| compound | symmetry | theory | calculated E_gap [eV] |
|---|---|---|---|
| FeNi8Cu2 | No. 12 | r2SCAN | 0.0 |